{"formula": "RuTe2 (100)/Cu2HgSiTe4 (001) junction", "xc": "r2SCAN+rVV10", "W_sep [J/m²]": 0.77, "shortest film–substrate distance [Å]": 2.70, "interface dipole potential [eV]": 0.37}
{"formula": "Dy2O3 (110)/cubic CdS (110) junction", "xc": "r2SCAN+rVV10", "W_sep [J/m²]": 0.82, "shortest film–substrate distance [Å]": 2.19, "interface dipole potential [eV]": -1.77}
{"formula": "CaO2 (001)/K2SnCl6 (100) junction", "xc": "r2SCAN+rVV10", "W_sep [J/m²]": 0.19, "shortest film–substrate distance [Å]": 2.75, "interface dipole potential [eV]": 0.21}
{"formula": "Ni (111)/Ga2O3 (010) (β-gallia structure)", "xc": "r2SCAN+rVV10", "remark": "this method failed a lab check: a work of adhesion's change between two substrates", "W_sep [J/m²]": 2.13, "work of adhesion (capped at twice the metal surface energy) [J/m²]": 2.13, "contact angle θ [°]": 98}
{"formula": "R-3m Y2C(0001) on Pnma GeSe(100)", "xc": "r2SCAN+rVV10", "remark": "this method failed a lab check: work of separation", "W_sep [J/m²]": 2.08}
{"formula": "Rh(111) on Ca-ended CaSnO3(010) (orthorhombic perovskite structure)", "xc": "r2SCAN+rVV10", "remark": "this method failed a lab check: a work of adhesion's change between two substrates", "W_sep [J/m²]": 1.25, "work of adhesion (capped at twice the metal surface energy) [J/m²]": 1.25, "contact angle θ [°]": 122}
{"formula": "Sc2S3 (001)/Y2O3 (110) junction", "xc": "r2SCAN+rVV10", "W_sep [J/m²]": 1.24, "shortest film–substrate distance [Å]": 1.98, "interface dipole potential [eV]": 1.84}
{"formula": "CoPt (100)/Sc2S3 (001) junction", "xc": "r2SCAN+rVV10", "remark": "this method failed a lab check: work of separation", "W_sep [J/m²]": 1.64}